First-principles data

| formula | symmetry | case | functional | result |
|---|---|---|---|---|
| InAg2Se2S | Cc | - | r2SCAN+D3(BJ) | density of states within about 0.4 eV of the Fermi level 0.524 states/eV per atom |
| (1 1 0)-oriented Sn2Pb3SeTe4 surface | I4/mmm | 9.5 Å thick film | HISS | calculated band gap 0.88 eV |
| potassium tetrafluoropalladate(II) (K2PdF4) | P4/mmm | neutral F vacancy defect, vs. pure elements, 28 atoms/cell | PBEsol | formation energy 4.04 eV |
| LaNa2O6I | R-3 | - | HSE06 | calculated widest gap near the Fermi level 4.728 eV; calculated gap between filled and empty levels 4.728 eV |
| Sn2Te5 | C2/m | - | HISS | calculated smallest direct gap 1.308 eV; hole mass (harmonic mean over directions) 0.182 m_e |
| LaRuNAs | P4/nmm | (100) surface, 4.0 Å film | BLYP | density of states within about 0.2 eV of the Fermi level 0.673 states/eV per atom |
| damiaoite (In2Pt) | - | substitutional Mg on the In site, 1 out of 16 | PET-MAD-S 1.6 (machine-learned potential) | substitution energy -0.33 eV |
| MnZnY2O6 | C2/m | substitutional Sb on the Mn site, 1 out of 4 | optB86b-vdW | net spin moment of the cell 9.998 μB; largest spin moment on one atom 3.478 μB |
| GaIn3Se3S | - | atomically thin sheet | r2SCAN | lattice constant a 3.927 Å; lattice constant b 6.804 Å; height between the outermost atoms 5.215 Å |
| CrZr2N3 | Immm | - | HISS | density of states within about 0.2 eV of the Fermi level 0.202 states/eV per atom; spin polarisation near the Fermi level 3.32 %; largest spin moment on one atom 3.002 μB |
| BaHgSe2 | Pmc21 | Cd substituting for Hg (3-fold site), 25% Cd | HSE06 | lattice constant a 4.413 Å; lattice constant b 15.02 Å; lattice constant c 7.680 Å; mean distance from the doped site to its 3 nearest neighbours 2.637 Å; change in volume per atom -0.169 % |
| Ag2PdSc3 | P4/mmm | - | PBEsol | elastic constant C33 125.0 GPa; elastic constant C44 45.23 GPa; Poisson's ratio (Hill average) 0.354; longitudinal speed of sound in a polycrystal 4.630 km/s; transverse speed of sound in a polycrystal 2.199 km/s; elastic Debye temperature 277.5 K |